Relaxed structures from a DFT study of Sn on Si's site at the Si core of the Frank partial of vacancy type in SiC (P63mc)

They can include metastable forms and reference structures, such as a clean host or a free molecule. Learned potentials proposed many of the starting structures, and made any amorphous part.

The defect in the perfect supercell (C384Si383Sn, charge +2), relaxed in r2SCAN:
768
Lattice="15.992 -20.1532 0 15.992 20.1532 0 0 0 12.3107" pbc="T T T"
C 10.662 -13.227 0
C 15.992 -13.222 0
C 21.324 -13.224 -0.001
Si 14.214 -12.593 -0.001
C 8.886 -10.703 0
C 14.215 -10.7 0
C 19.546 -10.7 0
Si 10.662 -10.078 0.001
Si 15.993 -10.075 0.001
Si 21.323 -10.077 0.001
C 10.664 -8.19 0
C 15.992 -8.188 0
C 21.322 -8.189 0
Si 7.113 -7.563 0
Si 12.441 -7.558 0.001
Si 17.77 -7.557 0.001
Si 23.099 -7.558 0.001
C 12.442 -5.664 -0.001
C 17.769 -5.664 0
C 23.098 -5.664 0
Si 15.993 -5.039 -0.001
Si 21.321 -5.039 -0.001
C 10.668 -3.152 0
C 15.993 -3.151 0
C 21.321 -3.152 0
C 26.648 -3.152 -0.001
Si 14.217 -2.52 -0.001
Si 19.544 -2.52 -0.001
Si 24.872 -2.52 -0.001
C 3.557 -0.626 0.004
C 8.888 -0.626 0
C 14.216 -0.626 0
C 19.545 -0.626 0
C 24.874 -0.626 0
Si 5.337 0.001 0.002
Si 10.665 -0.001 0.001
Si 15.993 -0.002 0.001
Si 21.322 -0.001 0.001
Si 26.652 -0.001 0.001
C 5.335 1.89 0
C 10.663 1.886 0
C 15.993 1.886 0
C 21.322 1.886 0
C 26.653 1.887 0
Si 7.111 2.52 0
Si 12.44 2.518 0.001
Si 17.77 2.517 0.001
Si 23.099 2.518 0.001
Si 28.43 2.52 0
C 7.109 4.414 -0.001
C 12.439 4.411 0
C 17.769 4.411 0
C 23.1 4.412 0
C 28.43 4.415 -0.001
Si 10.662 5.036 -0.001
Si 15.992 5.035 -0.001
C 10.661 6.923 0
C 15.992 6.922 0
C 21.323 6.923 0
Si 8.884 7.556 -0.001
Si 14.215 7.554 -0.001
Si 19.546 7.554 -0.001
Si 24.877 7.556 -0.001
C 8.884 9.45 0
C 14.215 9.447 0
C 19.547 9.448 0
Si 10.661 10.073 0.001
Si 15.992 10.071 0.001
Si 21.326 10.069 -0.001
C 10.66 11.961 0
Si 12.437 12.591 0
Si 17.77 12.59 0
C 17.769 14.487 0
Si 15.1 -17.619 1.54
C 15.102 -15.729 1.538
Si 13.325 -15.111 1.538
Si 18.66 -15.108 1.538
C 13.326 -13.224 1.539
C 18.658 -13.222 1.539
Si 11.549 -12.595 1.538
Si 16.881 -12.592 1.538
C 11.55 -10.701 1.539
C 16.881 -10.699 1.539
C 22.211 -10.701 1.539
Si 7.998 -10.08 1.54
Si 13.327 -10.076 1.54
Si 18.658 -10.076 1.54
C 8 -8.193 1.539
C 13.328 -8.189 1.539
C 18.657 -8.188 1.539
C 23.987 -8.19 1.539
Si 9.777 -7.559 1.54
Si 15.105 -7.557 1.54
Si 20.434 -7.557 1.54
Si 25.764 -7.559 1.54
C 9.779 -5.666 1.539
C 15.105 -5.664 1.538
C 20.433 -5.664 1.538
C 25.763 -5.665 1.538
Si 8.004 -5.042 1.538
Si 13.329 -5.039 1.538
Si 18.657 -5.039 1.538
Si 23.986 -5.04 1.538
C 2.859 -3.221 1.54
C 8.01 -3.154 1.539
C 13.33 -3.152 1.539
C 18.657 -3.151 1.539
C 23.984 -3.152 1.539
C 29.317 -3.151 1.539
Si 6.236 -2.522 1.538
Si 11.554 -2.52 1.538
Si 16.881 -2.52 1.538
Si 22.208 -2.52 1.538
Si 27.537 -2.52 1.538
C 6.224 -0.627 1.539
C 11.552 -0.626 1.539
C 16.881 -0.626 1.539
C 22.21 -0.626 1.539
C 27.54 -0.626 1.539
C 0.889 -0.425 1.539
Si 2.687 0.048 1.54
Si 8.001 -0.001 1.54
Si 13.329 -0.002 1.54
Si 18.658 -0.001 1.54
Si 23.987 -0.001 1.54
Si 29.319 -0.002 1.54
C 2.683 1.923 1.539
C 7.998 1.887 1.539
C 13.328 1.886 1.539
C 18.657 1.886 1.539
C 23.988 1.887 1.539
C 29.319 1.888 1.539
Si 4.454 2.537 1.54
Si 9.775 2.518 1.54
Si 15.105 2.517 1.54
Si 20.434 2.518 1.54
Si 25.765 2.519 1.54
C 4.449 4.426 1.539
C 9.774 4.412 1.539
C 15.104 4.411 1.539
C 20.434 4.411 1.538
C 25.765 4.413 1.538
Si 7.997 5.038 1.538
Si 13.327 5.035 1.538
Si 18.657 5.035 1.538
Si 23.988 5.036 1.538
C 7.996 6.925 1.539
C 13.326 6.923 1.539
C 18.658 6.923 1.539
C 23.989 6.924 1.539
Si 6.22 7.559 1.538
Si 11.549 7.555 1.538
Si 16.881 7.554 1.538
Si 22.212 7.554 1.538
C 11.549 9.449 1.539
C 16.881 9.447 1.539
C 22.213 9.447 1.539
Si 7.996 10.075 1.54
Si 13.326 10.072 1.54
Si 18.659 10.072 1.54
C 13.325 11.96 1.539
C 18.662 11.96 1.539
Si 15.102 12.589 1.54
Si 20.448 12.578 1.54
C 15.102 14.486 1.539
C 20.464 14.46 1.539
Si 13.324 15.111 1.537
Si 18.695 15.078 1.538
Sn 16.883 17.636 1.538
Si 15.982 -20.105 3.096
C 15.984 -18.23 3.091
Si 17.771 -17.619 3.081
C 17.77 -15.729 3.079
Si 15.991 -15.108 3.078
C 10.662 -13.227 3.078
C 15.992 -13.222 3.078
C 21.324 -13.224 3.079
Si 14.214 -12.593 3.077
Si 19.546 -12.593 3.077
C 8.886 -10.704 3.078
C 14.215 -10.7 3.078
C 19.546 -10.7 3.078
Si 10.662 -10.078 3.079
Si 15.993 -10.075 3.079
Si 21.323 -10.077 3.079
C 10.664 -8.19 3.078
C 15.992 -8.188 3.078
C 21.322 -8.189 3.078
Si 7.113 -7.563 3.08
Si 12.441 -7.558 3.079
Si 17.77 -7.557 3.079
Si 23.099 -7.558 3.078
C 7.119 -5.669 3.08
C 12.442 -5.664 3.078
C 17.769 -5.663 3.077
C 23.098 -5.664 3.077
Si 5.345 -5.047 3.079
Si 10.666 -5.04 3.077
Si 15.993 -5.039 3.076
Si 21.321 -5.039 3.076
Si 26.65 -5.041 3.077
C 5.37 -3.156 3.092
C 10.668 -3.152 3.079
C 15.993 -3.151 3.078
C 21.321 -3.152 3.077
C 26.648 -3.152 3.078
Si 3.605 -2.527 3.09
Si 8.893 -2.521 3.079
Si 14.217 -2.52 3.077
Si 19.544 -2.52 3.077
Si 24.871 -2.52 3.076
C 3.557 -0.626 3.075
C 8.888 -0.626 3.079
C 14.216 -0.626 3.078
C 19.545 -0.626 3.078
C 24.874 -0.626 3.078
C 30.208 -0.626 3.081
Si 5.337 0.001 3.079
Si 10.665 -0.001 3.079
Si 15.993 -0.002 3.079
Si 21.322 -0.001 3.079
Si 26.652 -0.001 3.079
C 5.335 1.89 3.078
C 10.663 1.886 3.078
C 15.993 1.886 3.078
C 21.322 1.886 3.077
C 26.653 1.887 3.077
Si 7.111 2.52 3.08
Si 12.44 2.518 3.079
Si 17.77 2.517 3.078
Si 23.099 2.518 3.078
Si 28.43 2.52 3.079
C 7.109 4.414 3.078
C 12.439 4.411 3.077
C 17.769 4.411 3.077
C 23.1 4.412 3.077
C 28.43 4.415 3.078
Si 5.334 5.043 3.078
Si 10.662 5.036 3.076
Si 15.992 5.035 3.076
Si 21.323 5.036 3.076
Si 26.653 5.038 3.076
C 10.661 6.923 3.078
C 15.992 6.922 3.078
C 21.323 6.923 3.078
Si 8.884 7.556 3.077
Si 14.215 7.554 3.077
Si 19.546 7.554 3.077
Si 24.877 7.556 3.077
C 8.883 9.45 3.078
C 14.215 9.447 3.078
C 19.547 9.448 3.078
Si 10.661 10.073 3.079
Si 15.992 10.071 3.079
Si 21.326 10.069 3.081
C 10.66 11.961 3.078
C 15.991 11.959 3.08
C 21.329 11.954 3.081
Si 12.437 12.591 3.079
Si 17.77 12.59 3.08
C 12.435 14.486 3.078
C 17.769 14.487 3.077
Si 15.973 15.077 3.106
Si 14.178 17.627 3.109
C 15.895 16.931 3.24
Si 15.098 -17.616 4.626
C 15.1 -15.727 4.621
Si 13.324 -15.11 4.617
Si 18.658 -15.11 4.617
C 13.325 -13.224 4.617
C 18.658 -13.224 4.617
Si 11.549 -12.594 4.616
Si 16.881 -12.592 4.616
C 11.55 -10.701 4.617
C 16.881 -10.699 4.617
C 22.211 -10.701 4.617
Si 7.998 -10.08 4.619
Si 13.328 -10.076 4.618
Si 18.658 -10.076 4.618
C 8 -8.192 4.618
C 13.328 -8.189 4.617
C 18.657 -8.188 4.617
C 23.986 -8.191 4.616
Si 9.777 -7.559 4.618
Si 15.105 -7.557 4.617
Si 20.434 -7.557 4.617
Si 25.763 -7.56 4.617
C 9.779 -5.665 4.617
C 15.105 -5.663 4.616
C 20.433 -5.664 4.616
C 25.761 -5.666 4.616
Si 8.004 -5.041 4.618
Si 13.329 -5.039 4.616
Si 18.657 -5.039 4.615
Si 23.984 -5.04 4.615
C 2.666 -3.15 4.614
C 8.012 -3.153 4.622
C 13.33 -3.152 4.617
C 18.657 -3.151 4.616
C 23.983 -3.152 4.616
C 29.285 -3.157 4.637
Si 6.24 -2.521 4.624
Si 11.554 -2.52 4.617
Si 16.881 -2.52 4.615
Si 22.207 -2.52 4.615
Si 27.522 -2.521 4.625
C 0.885 -0.626 4.615
C 6.224 -0.626 4.618
C 11.552 -0.626 4.617
C 16.881 -0.626 4.617
C 22.209 -0.626 4.617
C 27.537 -0.626 4.618
Si 2.666 -0.002 4.617
Si 8.001 -0.001 4.619
Si 13.329 -0.002 4.618
Si 18.657 -0.001 4.617
Si 23.986 -0.001 4.617
Si 29.316 0.001 4.62
C 2.665 1.888 4.615
C 7.999 1.887 4.617
C 13.328 1.886 4.617
C 18.657 1.886 4.616
C 23.987 1.887 4.616
C 29.317 1.89 4.618
Si 4.444 2.52 4.617
Si 9.775 2.518 4.618
Si 15.105 2.517 4.617
Si 20.434 2.518 4.617
Si 25.764 2.519 4.617
C 4.443 4.415 4.616
C 9.774 4.412 4.617
C 15.104 4.411 4.616
C 20.434 4.411 4.616
C 25.765 4.413 4.616
Si 7.997 5.037 4.616
Si 13.327 5.035 4.615
Si 18.657 5.035 4.615
Si 23.988 5.036 4.615
C 7.996 6.925 4.617
C 13.326 6.922 4.617
C 18.658 6.923 4.617
C 23.989 6.924 4.617
Si 6.22 7.559 4.617
Si 11.549 7.554 4.616
Si 16.881 7.553 4.615
Si 22.212 7.554 4.616
C 11.547 9.446 4.617
C 16.881 9.447 4.617
C 22.213 9.447 4.619
Si 7.996 10.075 4.618
Si 13.324 10.068 4.618
Si 18.659 10.072 4.618
C 13.32 11.953 4.618
C 18.659 11.96 4.617
Si 15.097 12.577 4.627
Si 20.437 12.592 4.617
C 15.088 14.458 4.637
C 20.438 14.487 4.616
Si 13.316 15.105 4.622
Si 18.658 15.112 4.615
Si 16.867 17.627 4.658
Si 15.99 -20.152 6.158
C 15.99 -18.262 6.156
Si 17.769 -17.632 6.156
C 17.768 -15.738 6.155
Si 15.991 -15.109 6.156
C 10.661 -13.227 6.155
C 15.993 -13.223 6.156
C 21.323 -13.227 6.156
Si 14.215 -12.593 6.155
Si 19.546 -12.594 6.155
C 8.886 -10.703 6.156
C 14.216 -10.7 6.156
C 19.546 -10.7 6.156
Si 10.663 -10.078 6.157
Si 15.993 -10.075 6.157
Si 21.323 -10.077 6.157
C 10.664 -8.19 6.156
C 15.993 -8.188 6.155
C 21.322 -8.189 6.155
Si 7.11 -7.559 6.156
Si 12.441 -7.558 6.156
Si 17.77 -7.557 6.156
Si 23.098 -7.559 6.156
C 7.111 -5.665 6.155
C 12.442 -5.664 6.156
C 17.77 -5.663 6.155
C 23.096 -5.665 6.154
Si 5.333 -5.041 6.154
Si 10.666 -5.04 6.155
Si 15.993 -5.039 6.154
Si 21.32 -5.039 6.154
Si 26.645 -5.042 6.156
C 5.336 -3.152 6.156
C 10.669 -3.152 6.157
C 15.994 -3.151 6.155
C 21.319 -3.152 6.155
C 26.637 -3.154 6.16
Si 3.557 -2.52 6.155
Si 8.894 -2.52 6.158
Si 14.218 -2.52 6.154
Si 19.544 -2.52 6.154
Si 24.866 -2.52 6.156
C 3.555 -0.625 6.156
C 8.888 -0.626 6.157
C 14.217 -0.626 6.156
C 19.545 -0.626 6.155
C 24.872 -0.626 6.156
C 30.204 -0.627 6.157
Si 5.333 -0.001 6.157
Si 10.665 -0.001 6.157
Si 15.993 -0.002 6.156
Si 21.322 -0.001 6.156
Si 26.649 0 6.157
C 5.331 1.887 6.155
C 10.663 1.886 6.156
C 15.993 1.886 6.155
C 21.322 1.886 6.155
C 26.651 1.887 6.156
Si 7.109 2.519 6.156
Si 12.44 2.518 6.156
Si 17.77 2.517 6.156
Si 23.099 2.518 6.156
Si 28.427 2.521 6.157
C 7.108 4.413 6.155
C 12.439 4.411 6.155
C 17.769 4.411 6.155
C 23.099 4.412 6.155
C 28.428 4.415 6.155
Si 5.331 5.038 6.154
Si 10.662 5.036 6.154
Si 15.992 5.035 6.154
Si 21.322 5.036 6.154
Si 26.652 5.038 6.154
C 10.661 6.923 6.156
C 15.992 6.922 6.155
C 21.323 6.923 6.156
Si 8.884 7.556 6.155
Si 14.215 7.553 6.155
Si 19.546 7.554 6.155
Si 24.877 7.556 6.155
C 8.883 9.449 6.156
C 14.215 9.446 6.156
C 19.547 9.448 6.156
Si 10.66 10.072 6.157
Si 15.994 10.067 6.158
Si 21.325 10.073 6.157
C 10.657 11.96 6.156
C 15.993 11.952 6.159
C 21.325 11.962 6.156
Si 12.434 12.588 6.157
Si 17.769 12.591 6.157
C 12.428 14.482 6.158
C 17.767 14.486 6.155
Si 15.986 15.105 6.16
C 15.984 16.996 6.181
Si 14.205 17.63 6.161
Si 15.102 -17.631 7.695
C 15.103 -15.737 7.694
Si 13.325 -15.114 7.693
Si 18.657 -15.114 7.693
C 13.327 -13.226 7.694
C 18.658 -13.226 7.694
Si 11.55 -12.595 7.693
Si 16.881 -12.592 7.693
C 11.551 -10.702 7.695
C 16.881 -10.699 7.695
C 22.21 -10.702 7.695
Si 7.998 -10.079 7.695
Si 13.328 -10.076 7.695
Si 18.658 -10.075 7.695
C 7.998 -8.191 7.694
C 13.328 -8.189 7.694
C 18.657 -8.188 7.694
C 23.985 -8.191 7.694
Si 9.775 -7.558 7.695
Si 15.105 -7.557 7.695
Si 20.434 -7.557 7.695
Si 25.761 -7.561 7.695
C 9.776 -5.664 7.694
C 15.106 -5.664 7.694
C 20.433 -5.664 7.694
C 25.757 -5.667 7.694
Si 7.999 -5.04 7.693
Si 13.33 -5.039 7.693
Si 18.657 -5.039 7.693
Si 23.982 -5.04 7.693
C 2.666 -3.152 7.695
C 8.001 -3.152 7.695
C 13.332 -3.152 7.695
C 18.657 -3.151 7.694
C 23.978 -3.152 7.694
C 29.306 -3.157 7.694
Si 6.223 -2.52 7.694
Si 11.556 -2.52 7.693
Si 16.881 -2.52 7.693
Si 22.204 -2.52 7.693
Si 27.531 -2.522 7.693
C 0.888 -0.625 7.695
C 6.222 -0.626 7.695
C 11.553 -0.626 7.695
C 16.881 -0.626 7.695
C 22.208 -0.626 7.694
C 27.538 -0.627 7.694
Si 2.666 0 7.696
Si 7.999 -0.001 7.696
Si 13.329 -0.001 7.695
Si 18.657 -0.001 7.695
Si 23.985 -0.001 7.695
Si 29.315 -0.001 7.695
C 2.665 1.888 7.694
C 7.997 1.887 7.694
C 13.328 1.886 7.694
C 18.658 1.886 7.694
C 23.986 1.887 7.694
C 29.317 1.888 7.694
Si 4.443 2.519 7.695
Si 9.774 2.518 7.695
Si 15.105 2.517 7.695
Si 20.434 2.517 7.695
Si 25.763 2.519 7.695
C 4.442 4.413 7.694
C 9.773 4.411 7.694
C 15.104 4.411 7.694
C 20.435 4.411 7.694
C 25.764 4.413 7.694
Si 7.996 5.037 7.693
Si 13.327 5.035 7.693
Si 18.658 5.035 7.693
Si 23.987 5.037 7.693
C 7.996 6.924 7.694
C 13.326 6.922 7.694
C 18.659 6.922 7.694
C 23.988 6.924 7.694
Si 6.219 7.557 7.693
Si 11.549 7.554 7.693
Si 16.881 7.552 7.693
Si 22.211 7.555 7.693
C 11.549 9.447 7.695
C 16.883 9.443 7.695
C 22.212 9.449 7.695
Si 7.995 10.074 7.695
Si 13.326 10.069 7.695
Si 18.659 10.072 7.695
C 13.324 11.957 7.694
C 18.658 11.961 7.694
Si 15.101 12.586 7.695
Si 20.436 12.593 7.695
C 15.097 14.479 7.694
C 20.435 14.488 7.694
Si 13.319 15.107 7.693
Si 18.657 15.112 7.693
Si 16.878 17.631 7.694
Si 15.989 -20.152 9.233
C 15.99 -18.262 9.232
Si 17.769 -17.632 9.234
C 17.768 -15.738 9.233
Si 15.991 -15.109 9.23
C 10.661 -13.227 9.233
C 15.993 -13.223 9.232
C 21.323 -13.227 9.233
Si 14.215 -12.593 9.232
Si 19.546 -12.594 9.232
C 8.886 -10.703 9.233
C 14.216 -10.7 9.233
C 19.546 -10.7 9.233
Si 10.663 -10.078 9.234
Si 15.993 -10.075 9.234
Si 21.323 -10.077 9.234
C 10.664 -8.19 9.232
C 15.993 -8.188 9.233
C 21.322 -8.189 9.233
Si 7.11 -7.559 9.234
Si 12.441 -7.558 9.234
Si 17.77 -7.557 9.234
Si 23.098 -7.559 9.234
C 7.111 -5.665 9.233
C 12.442 -5.664 9.232
C 17.77 -5.663 9.233
C 23.096 -5.665 9.233
Si 5.333 -5.041 9.232
Si 10.666 -5.04 9.231
Si 15.993 -5.039 9.232
Si 21.32 -5.039 9.232
Si 26.645 -5.042 9.23
C 5.336 -3.152 9.233
C 10.669 -3.152 9.232
C 15.994 -3.151 9.233
C 21.319 -3.152 9.234
C 26.637 -3.154 9.228
Si 3.557 -2.52 9.232
Si 8.894 -2.52 9.229
Si 14.218 -2.52 9.232
Si 19.544 -2.52 9.232
Si 24.866 -2.52 9.23
C 3.555 -0.625 9.234
C 8.888 -0.626 9.233
C 14.217 -0.626 9.233
C 19.545 -0.626 9.233
C 24.873 -0.626 9.233
C 30.204 -0.627 9.232
Si 5.333 -0.001 9.234
Si 10.665 -0.001 9.234
Si 15.993 -0.002 9.234
Si 21.322 -0.001 9.234
Si 26.649 -0.001 9.233
C 5.331 1.887 9.233
C 10.663 1.886 9.233
C 15.993 1.886 9.233
C 21.322 1.886 9.233
C 26.651 1.887 9.232
Si 7.109 2.519 9.234
Si 12.44 2.518 9.234
Si 17.77 2.517 9.234
Si 23.099 2.518 9.234
Si 28.427 2.521 9.233
C 7.108 4.413 9.233
C 12.439 4.411 9.233
C 17.769 4.411 9.233
C 23.099 4.412 9.233
C 28.428 4.415 9.232
Si 5.331 5.038 9.232
Si 10.662 5.036 9.232
Si 15.992 5.035 9.232
Si 21.322 5.036 9.232
Si 26.652 5.038 9.231
C 10.661 6.923 9.233
C 15.992 6.922 9.233
C 21.323 6.923 9.233
Si 8.884 7.556 9.232
Si 14.215 7.553 9.232
Si 19.546 7.554 9.232
Si 24.877 7.556 9.232
C 8.883 9.449 9.233
C 14.215 9.446 9.233
C 19.547 9.448 9.233
Si 10.66 10.072 9.234
Si 15.994 10.067 9.233
Si 21.325 10.073 9.234
C 10.657 11.96 9.232
C 15.993 11.952 9.229
C 21.325 11.962 9.233
Si 12.434 12.588 9.232
Si 17.769 12.591 9.234
C 12.428 14.482 9.229
C 17.767 14.486 9.233
Si 15.986 15.105 9.226
C 15.984 16.996 9.208
Si 14.205 17.63 9.225
Si 16.867 17.627 10.73
Si 15.098 -17.616 10.764
C 15.1 -15.727 10.767
Si 13.324 -15.11 10.769
Si 18.658 -15.111 10.77
C 13.325 -13.224 10.772
C 18.658 -13.224 10.771
Si 11.549 -12.594 10.771
Si 16.881 -12.592 10.771
C 11.55 -10.701 10.772
C 16.881 -10.699 10.772
C 22.211 -10.701 10.772
Si 7.998 -10.08 10.772
Si 13.328 -10.076 10.773
Si 18.658 -10.076 10.773
C 8 -8.192 10.77
C 13.328 -8.189 10.771
C 18.657 -8.188 10.772
C 23.986 -8.191 10.772
Si 9.777 -7.559 10.772
Si 15.105 -7.557 10.773
Si 20.434 -7.557 10.773
Si 25.763 -7.56 10.773
C 9.779 -5.665 10.77
C 15.105 -5.663 10.771
C 20.433 -5.664 10.772
C 25.761 -5.666 10.771
Si 8.003 -5.041 10.768
Si 13.329 -5.039 10.77
Si 18.657 -5.039 10.771
Si 23.984 -5.04 10.771
C 2.666 -3.15 10.775
C 8.012 -3.153 10.767
C 13.33 -3.152 10.772
C 18.657 -3.151 10.772
C 23.983 -3.152 10.772
C 29.285 -3.157 10.751
Si 6.239 -2.521 10.763
Si 11.554 -2.52 10.77
Si 16.881 -2.52 10.771
Si 22.207 -2.52 10.771
Si 27.522 -2.521 10.761
C 0.885 -0.626 10.774
C 6.224 -0.626 10.771
C 11.552 -0.626 10.772
C 16.881 -0.626 10.772
C 22.209 -0.626 10.772
C 27.537 -0.626 10.771
Si 2.666 -0.002 10.775
Si 8.001 0 10.773
Si 13.329 -0.002 10.773
Si 18.658 -0.001 10.773
Si 23.986 -0.001 10.773
Si 29.316 0.001 10.77
C 2.665 1.888 10.773
C 7.999 1.887 10.771
C 13.328 1.886 10.772
C 18.657 1.886 10.772
C 23.987 1.887 10.772
C 29.317 1.89 10.77
Si 4.444 2.52 10.773
Si 9.775 2.518 10.773
Si 15.105 2.517 10.773
Si 20.434 2.518 10.773
Si 25.764 2.519 10.773
C 4.443 4.415 10.772
C 9.774 4.412 10.771
C 15.104 4.411 10.772
C 20.434 4.411 10.771
C 25.765 4.413 10.771
Si 7.997 5.037 10.77
Si 13.327 5.035 10.771
Si 18.657 5.035 10.771
Si 23.988 5.036 10.771
C 7.996 6.925 10.772
C 13.326 6.922 10.772
C 18.658 6.923 10.772
C 23.989 6.924 10.772
Si 6.22 7.559 10.77
Si 11.549 7.554 10.771
Si 16.881 7.553 10.771
Si 22.212 7.554 10.77
C 11.547 9.446 10.772
C 16.881 9.447 10.772
C 22.213 9.447 10.771
Si 7.996 10.075 10.773
Si 13.324 10.068 10.773
Si 18.659 10.072 10.773
C 13.32 11.953 10.77
C 18.659 11.96 10.771
Si 15.097 12.577 10.764
Si 20.437 12.592 10.773
C 15.088 14.458 10.751
C 20.437 14.487 10.772
Si 13.316 15.106 10.763
Si 18.658 15.112 10.771
C 15.896 16.932 12.15
Si 15.982 -20.105 12.295
C 15.983 -18.23 12.297
Si 17.771 -17.619 12.309
C 17.77 -15.729 12.309
Si 15.991 -15.108 12.308
Si 19.546 -12.593 12.309
C 7.119 -5.669 12.308
Si 5.345 -5.047 12.307
Si 10.666 -5.04 12.309
Si 26.65 -5.041 12.309
C 5.37 -3.156 12.297
Si 3.604 -2.526 12.297
Si 8.893 -2.521 12.308
C 30.208 -0.626 12.308
Si 5.334 5.043 12.308
Si 21.323 5.036 12.309
Si 26.653 5.038 12.309
C 15.991 11.959 12.309
C 21.329 11.954 12.307
C 12.435 14.486 12.309
Si 15.973 15.078 12.279
Si 14.178 17.626 12.276
